ruthenium boride (Ru2B3) in P6_3/mmc, #194, (10-10) plane strained biaxially by +2% / DFT (r2SCAN) / density of states within about 0.2 eV of the Fermi level 0.212 states/eV per atom / energy relative to the unstrained cell 15.35 meV/atom / mean in-plane stress, positive in tension 12.70 GPa